Si(100)-(2×1) passivated with one F per dimer atom (two per dimer), etch step (*Ge)2(*GeF)SiF + HF(g) → (*Ge)2SiF2 + *GeHF (HF breaking the Si-Ge dimer bond; Ge in place of three of the site's Si neighbours), surface area of 1.18 nm² per cell by transition-state theory on r²SCAN+rVV10 (remark: this method missed its lab check on barriers) -> log10(rate/s⁻¹) per free site, from the gas at 1 Torr and 25 °C -11.7, log10(rate/s⁻¹) per free site, from the gas at 1 Torr and 250 °C -5.4, log10(rate/s⁻¹) per free site, from the gas at 1 Torr and 600 °C -1.9, common logarithm of the elementary-step rate constant in s⁻¹ at 25 °C, referenced to the adsorbed state -9.2, common logarithm of the elementary-step rate constant in s⁻¹ at 250 °C, referenced to the adsorbed state 0.3, common logarithm of the elementary-step rate constant in s⁻¹ at 600 °C, referenced to the adsorbed state 5.4
Si-for-Al and C-for-N co-substitution pair at the (11-20) 180° domain wall of wurtzite-structure AlN, armchair wall between inversion domains, defect charge 0, coordinates (0.333, 0.667, 0) and (-0.333, 0.333, 0) referred to the nonpolar parent cell, one complex in 107 Å² of wall by HSE06 on r²SCAN+rVV10 geometries (remark: not checked against measurements) -> E_bind (defect–wall, positive when attractive) 0.036 eV, magnitude of the energy change of the defect from one domain to the other 0.000 eV
C36 Laves phase Cr2Ti, structure optimized with r2SCAN by LAK -> specific Sharvin conductance, (0001) plane 0.413 ×10¹⁵ S/m², specific Sharvin conductance, (10-10) plane 0.456 ×10¹⁵ S/m², specific Sharvin conductance, (11-20) plane 0.457 ×10¹⁵ S/m², specific Sharvin conductance, (10-11) plane 0.460 ×10¹⁵ S/m²
adsorbed CH3C(CH)NCH on Si-terminated CoSi2(111) by r²SCAN+rVV10//rev-vdW-DF2 (remark: the same calculation in rev-vdW-DF2 missed its lab check) -> reaction energy to form it from the gases CH4, NH3 and H2 4.83 eV
Cu (copper) (space group Fm-3m), (111) intrinsic stacking fault, normal strain of +3% across the plane (positive = tensile), σ_⊥ held at the resulting value and its work included by r²SCAN (remark: rough) -> expansion normal to the fault plane 0.01 Å
gaseous TaI5, name: tantalum pentaiodide by CCSD(T)//ωB97X-D3(BJ) (remark: not checked against measurements; probably a little low, as the bonds to iodine come out too short) -> vertical EA 2.75 eV, E(neutral) − E(anion) at the anion's equilibrium geometry 2.94 eV
gas-phase reaction Bi(NEt2)3 → BiH(NEt2)2 + EtN=CHMe by ωB97M(2)//PBE0-D3(BJ) (remark: not checked against measurements) -> reaction enthalpy at 298 K 81.5 kJ/mol
splitting of CCHC(CHC)CHC* into co-products CCHCCHC* and CHC* on the (0001) face of cobalt by optB88-vdW//rev-vdW-DF2 (remark: not checked against measurements) -> reaction energy with each species adsorbed separately 0.25 eV
a free-standing (112) film of 12 cation layers cut from tetragonal (P42/nmc) HfO2, indexed on a 3.6 × 3.6 × 5.2 Å cell, bare, held to its symmetry by one-shot HSE06 on r²SCAN+rVV10 orbitals and geometries (remark: not checked against measurements) -> ΔE_bulk of the parent phase relative to the m-phase (P21/c) 155.5 meV per cation
SiHCl3 + SiH2Cl2 → SiCl4 + SiH3Cl (gas-phase ligand exchange) by transition-state theory with Eckart tunneling on ωB97M-V//ωB97X-D3(BJ) (remark: not checked against measurements) -> log10(k_∞/k_coll) at 100 °C -31.6, log10(k_∞/k_coll) at 200 °C -26.1, log10(k_∞/k_coll) at 300 °C -22.5, log10(k_∞/k_coll) at 400 °C -19.9
Si vacancy near the interface of SiO2 on 4H-SiC(11-20), interface 2, 6.8 Å deep in SiC (4H polytype), site with C coordination number 4 by HSE (remark: one site in one model; shallow levels aren't counted; the defect moves or rebonds away from this site) -> favoured charge state with the Fermi energy at the 4H-SiC VBM 2 e, lowest-formation-energy charge state at the 4H-SiC conduction band minimum -3 e
aqueous conversion of [Zn(C7H6N2)(OH)(H2O)2]⁺ (tetrahedral, singlet, ligand bound by 1 ring N, protonated at ring N) to [Zn(C7H6N2)(OH)(H2O)3]⁺ (trigonal bipyramidal, singlet, ligand bound by 1 ring N, protonated at ring N), balanced by liquid water; ligand, in any protonation state: benzimidazole by ωB97M-V/SMD//B3LYP-D4 with 12 explicit outer waters and a learned potential's vibrations (remark: not checked against measurements; unsure by about 10 kJ/mol) -> standard Gibbs free energy change at 25 °C 2.0 kJ/mol